DFT results

Compound & Symmetry & System & Functional & Seebeck coefficient at 900 K (doping 1e+18 per cm³) [μV/K] & Seebeck coefficient at 900 K (doping 1e+19 per cm³) [μV/K] & Seebeck coefficient at 900 K (doping 1e+20 per cm³) [μV/K] & Seebeck coefficient at 900 K (doping 1e+21 per cm³) [μV/K] \\
\hline
potassium tetrachloroplatinate & P4/mmm, #123 & conduction-band electrons & HSE06 + SOC & -675 & -477 & -282 & -106 \\